DFT results

non-crystalline In–Ga–Zn oxide with [In]:[Ga]:[Zn] = 2:1:3, O atom (bonded to 1 In and 3 Zn; to 4 Zn without the defect; 3.04 Å from the defect) at an O vacancy holding two H (charge 0; as two H on metals; the missing O was bonded to 1 Ga and 3 Zn; nearest metals Zn at 1.9 Å, Zn at 2.0 Å, Zn at 2.5 Å, Ga at 3.2 Å and Zn at 3.3 Å) / LAK on r2SCAN geometries (remark: such values missed their lab check; a learned potential made the glass) / quadrupole coupling C_Q of ¹⁷O: -2.42 MHz
InGaZnO₄ (IGZO) (space group P2/m, No. 10), N_O-Si_Ga complex, cation-ordered structure, O site coordinated by 2 Ga + 2 Zn (mean distance 2.03 Å), total magnetic moment 1 μB for q = +1 and 0 μB for q = 0 / HISS + one-dimensional multiphonon theory with HSE06 coupling (remark: such values missed their lab check badly, and real capture can be far faster) / direct multiphonon capture cross-section at 300 K (electron capture at charge +1): 3.3e-15 cm² / direct multiphonon capture cross-section at 300 K (hole capture at charge 0): 2.3e-16 cm²